We ran MS2 on V6CrMo3 (Amm2) (remark: doubtful: it includes the strain energy of another functional's geometry) and found that its ΔE_mix vs. I4/mmm V3Cr2 and I4/mmm V3Mo2 is 20.05 meV/atom.